1. amorphous InGaZnO4 of low density (4.75 g/cm³), O atom (neighbours Zn at 1.92 Å (which has 4 O), Zn at 1.95 Å (4 O), In at 2.04 Å (2 O); 3.54 Å from the defect) at an O vacancy holding one H (charge 0; as H on metal; the missing O was bonded to 2 In and 1 Ga; nearest metals Ga at 1.8 Å, In at 2.0 Å, In at 3.0 Å, Zn at 3.1 Å and In at 3.8 Å): HSE06 on r²SCAN geometries (remark: a learned potential made the glass; this form is never the stable one in HSE06) net s spin on the atom (in its PAW sphere) 0.008 electrons, net p spin on the atom (in its PAW sphere) 0.119 electrons